First-principles data

Compound, Symmetry, Case, Functional, Remark, Result
ordered Ba₀.₂₅Sr₀.₇₅F₂, Pm-3m, "F-site vacancy (V_F), at the allowed chemical potentials that minimize its formation energy", r²SCAN with HSE06 band edges, -, "formation energy (charge +1, Fermi level at VBM) -6.31 eV; formation energy (charge 0, Fermi level at VBM) 0.57 eV; formation energy (charge -1, Fermi level at VBM) 8.81 eV"
scheelite-type sodium perrhenate (101) surface, -, "top layer O, then O, Re and O, from the bulk band edges", r²SCAN, -, ionisation energy 9.35 eV
C₁₂H₁₀Cu₃N₃₆O₂, P-1, -, r²SCAN+rVV10, -, single-layer total magnetization 1 μB per formula unit; layer thickness between outermost atomic planes 8.99 Å; centre-to-centre layer separation in the crystal 7.35 Å; minimum interlayer atom–atom distance 1.67 Å
TeO2, C2, "(001) surface, ending in half a plane of O over O and Te", r²SCAN, -, surface energy 0.44 J/m2
MgCd2ZnO4, Imma, Mg vacancy, r²SCAN with HSE06 band edges, -, (−/2−) level relative to the valence band maximum 0.35 eV; (−/2−) level's depth below the conduction band minimum 1.58 eV
In₂La (101) surface, Imma, "top layer La, then 2 In", r²SCAN, -, work function Φ 2.87 eV
Pd₄B (110) surface, C2/c, "top layer Pd, then Pd, Pd and B", r²SCAN, -, scalar surface stress ½ Tr f (positive if tensile) 1.3 N/m
AuAgBa₄O₆, Cmcm, "K-for-Ba substitution (K_Ba), at (0.35, 0, 0) on a 8e lattice site", r²SCAN with HSE06 band edges, further charges may be stable, (0/−) level relative to the valence band maximum 0.21 eV; (0/−) level's depth below the conduction band minimum 2.85 eV
chalcopyrite MgSiAs2, I-42d, "As on Si's site, in the growth that favours it most", r²SCAN with HSE06 band edges, -, "formation energy (charge +1, Fermi level at VBM) 0.10 eV; formation energy (charge 0, Fermi level at VBM) 1.29 eV; formation energy (charge -1, Fermi level at VBM) 2.91 eV; formation energy (charge -2, Fermi level at VBM) 5.14 eV"
ZnCdSi₂P₄, I-4, "Nd-for-Cd substitution (Nd_Cd), at the allowed chemical potentials that minimize its formation energy", r²SCAN with HSE06 band edges, -, defect formation enthalpy with the Fermi energy at midgap 2.05 eV
α-cesium chloride (321) surface, -, "top layer CsCl, then CsCl", r²SCAN+rVV10, -, Δz of surface Cs (positive away from the slab center) -0.01 Å; Δz of surface Cl (positive away from the slab center) -0.01 Å
SnBe₂SiAs₄, I-4, Sb-for-Sn substitution (Sb_Sn), r²SCAN with HSE06 band edges, -, (+/0) level relative to the valence band maximum 1.05 eV; (+/0) level's depth below the conduction band minimum 0.26 eV
InGa3N4, P3m1, interstitial N, r²SCAN with HSE06 band edges, -, (+/0) level relative to the valence band maximum 1.42 eV; (+/0) level's depth below the conduction band minimum 0.44 eV
TlCd(NO2)3, R3, "O vacancy, site 9b at 0.11 0.38 0.43, in equilibrium with the phases into which the crystal would decompose", r²SCAN with HSE06 band edges, -, defect formation enthalpy with the Fermi energy at midgap 1.96 eV
orthorhombic lanthanum yttrium oxide, -, "vacancy-mediated La self-diffusion, ion charge: 3, path: the easiest", r²SCAN on a learned potential's paths, -, diffusion energy barrier 3.12 eV
zincblende Si₀.₅Ge₀.₅, F-43m, "F in an interstitial position next to a Si-site vacancy (Fᵢ–V_Si), ordered alloy", HSE06, v_Si–F_i(-1) can rearrange into a lower defect; v_Si–F_i(-2) can rearrange into a lower defect, (−/2−) level relative to the valence band maximum 1.03 eV; (−/2−) level's depth below the conduction band minimum 0.07 eV